DFT results

When Y2RuPt3Ge4 (space group P-4m2) is calculated with r²SCAN, the interband ε2 (3 eV) is 12 and the interband ε2 (5 eV) is 8.1.